r2SCAN gives the silver cobalt fluoride AgCoF6 in P-1 a formation energy of -1.69 eV/atom.
r2SCAN gives the scandium titanium nitride ScTi2N3 in Immm a formation energy of -2.01 eV/atom.
r2SCAN predicts that MAX-phase InNZr2 has a formation energy of -1.22 eV/atom.
r2SCAN+rVV10 predicts that the bismuth rhodium sulfide BiRhS in P213 has a formation energy of -0.52 eV/atom.
r2SCAN predicts that Ca2Zn17 intermetallic in R-3m has a formation energy of -0.21 eV/atom.
HSE06 gives the potassium lutetium oxide KLuO2 in R-3m a formation energy of -2.82 eV/atom.
r2SCAN gives Zr5Sn2C3 in R-3m a formation energy of -0.92 eV/atom.
rev-vdW-DF2 predicts that the lanthanum niobium silicide LaNbSi in P4/nmm has a formation energy of -0.54 eV/atom.
rev-vdW-DF2 predicts that hexagonal B2Re has a formation energy of -0.43 eV/atom.
r2SCAN gives the zirconium cobalt silicide ZrCo3Si2 in C2/m a formation energy of -0.59 eV/atom.
r2SCAN predicts that the hafnium niobium carbide Hf2Nb2C3 in C2/m has a formation energy of -0.85 eV/atom.
r2SCAN predicts that NaBa2O in Cmme has a formation energy of -1.43 eV/atom.
r2SCAN+U predicts that the nickel vanadium fluoride NiVF6 in R-3 has a formation energy of -2.75 eV/atom.
r2SCANh gives brownmillerite Sr2In2O5 in Ima2 a formation energy of -2.36 eV/atom.
r2SCAN predicts that Ag2GeHgSe2Te2 in C2 has a formation energy of -0.18 eV/atom.
r2SCAN gives the scandium titanium nitride ScTi9N9 in P-1 a formation energy of -1.90 eV/atom.